zirconium selenide ZrSe2 (space group P6_3/mmc, #194), free-standing 2D crystal, 5 ML / PBE+D3(BJ) (remark: doubtful) / density of states within about 0.2 eV of the Fermi energy: 0.185 states/eV per atom